Computed values

crystal & case & theory & mean Bader charge of Mg [e] & mean Bader charge of Zr [e] & mean Bader charge of Hf [e] & mean Bader charge of O [e] \\
\hline
vacancy-compensated Mg-doped Pca2₁ Hf0.25Zr0.75O2, Mg on 3.12% of cation sites and vacancies on 1.56% of O sites & unstressed, disorder represented by a single Zr24Hf7MgO63 quasirandom cell & r²SCAN+rVV10 & 1.77 & 2.69 & 2.73 & -1.35 \\